bare amorphous InGaZnO4, surface Zn atom (bonded to 3 O, and to C of the adsorbate; 1.0 Å below the adsorbate-free surface's top heavy atom) beside intact adsorbed AlEt3, coverage 0.86 per nm² | r²SCAN+rVV10 (remark: one small patch, and a learned potential made the glass; at best metastable, as a reacted form is lower) | length of the shortest zinc–oxygen bond: 1.86 angstrom | Zn-O bond length (max): 2.11 angstrom | substrate–adsorbate bond distance d(Zn–C): 2.09 angstrom